First-principles data

- gaseous Mo(allyl)(CO)2, name: (allyl)dicarbonylmolybdenum: ωB97M-V without VV10//ωB97X-D3(BJ) (remark: a ground state's spin is unsure) dipole moment 3.77 D
- initially bare TiN(100), after adsorbing 2.8 H per nm², 0.71 nm² cell: RPBE//r2SCAN+rVV10 work function 4.30 eV, change in work function from the unmodified surface 1.66 eV